Within SG4, Cr3FeCo4 [Fmm2, #42] is found to have a density of states within about 0.4 eV of the Fermi level of 1.069 states/eV per atom.

magnesium scandium sulfide [R-3m, #166] was studied in r²SCAN+rVV10, where its electron effective mass equals 1.51 m_e.

Within PBEsol, Cu3IrGa8 [Pm-3m, #221] is found to have a volume of 16.1 Å³/atom.

Within LDA, AgIn3As2S2 [P-4m2, #115] is found to have a volume of 25.3 Å³/atom.